Simulation summary

We ran PBE on the (11-20) surface of Si2CGe in P3m1 (3.4 Å film) and found that its ionization potential is 4.75 eV.

We ran HSE06 on hexagonal KSn2AsBr2(11-20) surface in P-6m2, #187 (4.2 Å film) and found that its ionization potential is 4.82 eV.

When rhombohedral Li2NbBiO6(11-20) surface in R-3, #148 (5.2 Å film) is calculated with vdW-DF-cx, the ionization potential is 6.63 eV.

When orthorhombic Cd2Hg3Se2Te3(1 0 0) surface in Imm2, #44 (6.8 Å film) is calculated with PBE, the ionization potential is 4.95 eV.

We ran PBE on w-boron nitride(10-10) surface (11.1 Å film) and found that its ionization potential is 6.42 eV.

When a freestanding sheet of rhombohedral WSeTe in R3m, #160 (1 layer) is calculated with B3LYP (remark: doubtful), the ionization potential is 5.01 eV.

We ran PBEsol on the (1 0 0) surface plane of monoclinic ZrTiO4 (zirconium titanate) in C2/m, #12 (18.2 Å film) and found that its ionization potential is 7.36 eV.

When wurtzite indium phosphide(11-20) surface (8.4 Å film) is calculated with vdW-DF-cx, the ionization potential is 5.36 eV. Experiment gives InP (F-43m) an ionisation energy of 5.7 eV (photoemission threshold).

We ran r2SCAN on orthorhombic Sr2PdO3(0 1 0) surface in Immm, #71 (7.9 Å film) and found that its ionization potential is 3.39 eV.

When the (11-20) surface of SnGe3 in R3m (6.3 Å film, hydrogen-capped) is calculated with r²SCAN+rVV10, the ionization potential is 4.73 eV.

When the (311) surface of diamond cubic Si in Fd-3m (9.8 Å film, hydrogen-capped) is calculated with PBE, the ionization potential is 5.00 eV.

When rhombohedral HgZnS2(11-20) surface in R3m, #160 (7.9 Å film) is calculated with PBE, the ionization potential is 5.80 eV.

When a freestanding sheet of monoclinic SnGeSeTe in Pm, #6 (1 layer) is calculated with PBE (remark: doubtful), the ionization potential is 4.01 eV.

When chalcopyrite cadmium tin arsenide(1 1 0) surface (4.3 Å film) is calculated with HSE06, the ionization potential is 5.65 eV.

When the (11-20) surface of CsKBr2 in R-3m (9.9 Å film) is calculated with PBEsol, the ionization potential is 5.48 eV.

We ran PBE0@PBE on rhombohedral RbLaCl4(11-20) surface in R-3m, #166 (10.2 Å film) and found that its ionization potential is 8.25 eV.

When rock salt calcium selenide(1 1 0) surface (6.2 Å film) is calculated with LDA, the ionization potential is 4.04 eV.

When the (001) surface of Co2GeS2Se in P21 (11.1 Å film) is calculated with PBEsol, the ionization potential is 5.13 eV.

We ran LDA on a freestanding sheet of rhombohedral WSSe in R3m, #160 (1 layer) (remark: doubtful) and found that its ionization potential is 5.25 eV.

When the (11-20) surface of InGa4As4Sb in R3m (6.2 Å film) is calculated with HSEsol, the ionization potential is 5.31 eV.

We ran LDA on alpha-HGaO2(0 1 0) surface (7.4 Å film) and found that its ionization potential is 6.99 eV.

When 4H-silicon carbide(10-10) surface in P63mc, #186 (8.0 Å film, hydrogen-capped) is calculated with HSE06, the ionization potential is 5.67 eV.

When the (1 0 0) surface plane of orthorhombic ZnSnN2 (zinc tin nitride) in Pca21, #29 (14.8 Å film) is calculated with PBE+D3(BJ), the ionization potential is 5.08 eV.

We ran LDA on a sheet of Ge4SSe3 in Pmc21 (2 layers) (remark: doubtful) and found that its ionization potential is 4.57 eV.

We ran LAK on a sheet of TiSnS4 and found that its ionization potential is 6.92 eV.

When hexagonal SiSn(0001) surface in P-6m2, #187 (13.9 Å film, hydrogen-capped) is calculated with SCAN, the ionization potential is 4.54 eV.

We ran PBE+D3(BJ) on rock salt magnesium oxide(1 1 0) surface (6.0 Å film) and found that its ionization potential is 4.75 eV. Measurements on MgO (Fm-3m) find an ionisation energy of 9.1 eV (UPS).

When a freestanding sheet of GaS (gallium(II) sulfide) is calculated with PBE, the ionization potential is 6.27 eV.

When trigonal GeSi2(11-20) surface in P3m1, #156 (7.8 Å film, hydrogen-capped) is calculated with rSCAN, the ionization potential is 4.84 eV.

When the (11-20) surface of CdPbSSe in R3m (6.1 Å film) is calculated with PBE, the ionization potential is 5.07 eV.

When beta-InGaO3(1 0 0) surface (19.0 Å film) is calculated with PBEsol, the ionization potential is 6.71 eV.

We ran PBE on scandium aluminate perovskite(0 0 1) surface (7.5 Å film) and found that its ionization potential is 6.46 eV.